DFT results

Q: What does HISS give for N occupying the oxygen site in a-InGaZnO4 (at an O site originally bonded to Ga at 1.93 Å, Zn at 1.95 Å, Ga at 1.97 Å, Fermi level at the conduction band minimum, against ½N2 and ½O2) (remark: a learned potential made the glass; not checked against measurements, and a related check on crystals missed; a single hole may be bound too weakly; one site in one model)?
A: The energy required to form the defect in charge state 0 is 4.49 eV.

Task: estimate the rev-vdW-DF2//r2SCAN+rVV10 result for the reaction O-H* + Ru(EtCp)2 → O-Ru(EtCp)* + EtCpH (Ru(EtCp)2 = bis(ethylcyclopentadienyl)ruthenium) at a full inhibitor layer of benzoic acid (bound by PhCOOH + OH* → C7H5O2* + H2O; 0.7 per nm²) on amorphous SiO2 with a methylated surface, used as a model of SiOCH, having 2.8 Si-CH3 and 1.4 OH per square nanometer (1.45 nm² cell) (remark: not checked against measurements; an unconfirmed saddle; one patch of a glass that a learned potential made; the slab may have a lower form).
Answer: TS energy relative to separated reactants 1.67 eV, Ea from the adsorbed state 2.42 eV and ETS(inhibited) − ETS(uninhibited), each at its best site 0.47 eV

Q: What does harmonic transition-state theory on r2SCAN+rVV10//rev-vdW-DF2 give for the reaction Mo(CH2CHCH)Cp(CO)2* → MoCp(CO)2* + CH2CHCH* on Mo(110) (remark: the same calculation in rev-vdW-DF2 missed its lab check on barriers)?
A: The lg(k_fwd/s⁻¹) at 200 °C is 9.2, the lg(k_fwd/s⁻¹) at 300 °C is 10.0, the lg(k_fwd/s⁻¹) at 400 °C is 10.5 and the log₁₀(k_−1/s⁻¹), reverse step, per site with θ = 1 for each reacting adsorbate, T = 300 °C is 3.2.

Q: What does optB88-vdW//rev-vdW-DF2 give for the bond scission of adsorbed Al(CH3O)I2 that gives AlI2* and CH3O* on the Al-terminated (110) surface of Al3Ta (remark: this method puts whole depositions too far uphill)?
A: The ΔE_rxn (species adsorbed separately) is 0.75 eV.

Task: estimate the r2SCAN molecular dynamics result for one impact of a neutral 5 eV H atom on bare monoclinic HfO2(-111) slab (incident along the normal, aimed at a point 0.1 Å from the highest Hf atom, on a line that passes 1.69 Å from O at the top and 0.10 Å from Hf 0.9 Å below the top, slab at 0 K) (remark: the error in the total energy is over a tenth of the energy lost; one trajectory, not a mean).
Answer: kinetic energy of all atoms neither sputtered nor reflected at the end of the run (79 fs) 0.05 eV, potential energy change at the end of the simulation (79 fs) 0.11 eV and E_diss (damping into the surrounding solid, end of the 79 fs run) 0.00 eV

Q: What does RPBE ΔSCF on r2SCAN+rVV10 geometries give for an N atom (bonded to 3 Ru of the surface) of adsorbed atomic N on O(2×2)/Ru(0001) surface with hcp-site O at 1/4 ML coverage (coverage 0.99 per nm²) (remark: not checked against measurements)?
A: The N 1s CLS relative to N coordinated to 3 H in an isolated NH3 molecule, with the pre-adsorption surface work function added is -3.53 eV.

Q: What does r²SCAN give for a Ge dangling bond back-bonded to three Ge atoms near the HfO2/Ge(001) interface (0.4 Å into the Ge from interface 1, the upper (001) face of Ge against HfO2) (remark: one site in one model; shallow levels aren't counted)?
A: The stable charge state throughout the Ge band gap is -1 e.

Task: estimate the GGA-PBEsol result for Al2O3 in #167 (corundum-type structure, in compression along [0001], other stresses relaxed) (remark: past the first instability in r2SCAN).
Answer: σ_true (compression positive) at compressive strain ε = 24% 106.0 GPa, σ_true (compression positive) at compressive strain ε = 26% 117.8 GPa, σ_true (compression positive) at compressive strain ε = 28% 129.5 GPa and σ_true (compression positive) at compressive strain ε = 30% 143.7 GPa

Task: estimate the r2SCAN-D4//ωB97X-D3(BJ) result for the gas-phase ion-pair formation e⁻ + InMe2(NHtBu) → InMe(NHtBu)⁺ + CH3⁻ + e⁻ (remark: not checked against measurements).
Answer: thermochemical threshold Eth(0 K) 8.47 eV

Q: What does r²SCAN give for an O atom (bonded to 3 Ga; 2.55 Å from the defect) at an O vacancy holding one H (charge -1; as H on metal; the missing O was bonded to 3 Ga; nearest metals Ga at 1.5 Å, Ga at 1.7 Å, Ga at 2.2 Å, Ga at 2.9 Å and Ga at 3.4 Å) in non-crystalline Ga2O3 (remark: not checked against measurements; a learned potential made the glass; metals trap two of the electrons, and in HSE06 such forms are almost never as stable as charge +1; includes a lasting rearrangement of the glass; without the cell's charged background, about 0.2 eV higher per unit of positive charge; with the core hole its sign may differ)?
A: The O 1s XPS binding energy shift (initial-state approximation) referenced to the mean of all O sites in the defect-free film is -0.52 eV and the O 1s BE shift (initial state only, same atom, defective minus pristine) is -0.31 eV.

Q: What does r2SCAN+rVV10 give for phenol adsorbed on Si(100)-(2×1), with one H on each dimer atom (coverage 0.85 per nm², intact)?
A: The E_def,surf is 0.01 eV, the adsorbate strain energy (distortion/interaction analysis) is 0.00 eV, the interaction term of the adsorption energy, with adsorbate and surface in their deformed geometries is -0.35 eV and the adsorption energy contribution from nonlocal vdW correlation is -0.24 eV.

Q: What does DFT-LDA give for o-ZrO2 (Pca2₁, polar) ((001) film at +2% biaxial strain, single domain, axis 1 the long one and 3 along the polarization as counted from fluorite) (remark: not checked against measurements)?
A: The C44 is 84 GPa, the C55 is 81 GPa and the C66 is 111 GPa.

Task: estimate the r2SCAN+rVV10 result for Ti_2 cluster on the clean W-terminated WC(0001) surface (lowest form found, unreacted with the surface) (remark: this method missed its lab check).
Answer: per-atom dissociation energy of the supported cluster into isolated adatoms -0.01 eV, dissociation energy for loss of one atom as an isolated adatom -0.01 eV, E_form per atom (vs. bulk metal) 0.19 eV and Eb = (E_slab + n E_atom − E_cluster/slab)/n 4.68 eV

Q: What does r²SCAN give for diffusion of the Si vacancy along the coincidence interface of Si-terminated NiSi2(111) with Si-terminated 3C-SiC(111) (matched at 9:13 surface cells, rotated by 13.9°, SiC strained by 2.9% and 2.9%) (remark: this method missed its lab check; an idealized interface)?
A: The E_segr vs the same defect in bulk NiSi2 (<0 = bound) is 0.31 eV.